Simulation summary

r2SCAN predicts that the 96 O atoms in InGaZnO₄ in a low-density amorphous state at 4.75 g/cm³ (defect-free quenched configuration #4) (remark: such values missed their lab check; a learned potential made the glass) has a mean absolute C_Q(¹⁷O) (all sites) of 4.33 MHz, a magnitude of the ¹⁷O quadrupole coupling constant C_Q averaged over the 73 atoms with 3 metal nearest neighbors of 4.84 MHz and a magnitude of the ¹⁷O quadrupole coupling constant C_Q averaged over the 22 atoms with 4 metal nearest neighbors of 2.56 MHz.